When ordered GaSe₀.₅S₀.₅ (P6₃mc) ((0001) biaxial strain, ε = -0.75%) is calculated with PBE+D3(BJ) (remark: doubtful), the average electron effective mass is 0.44 m_0.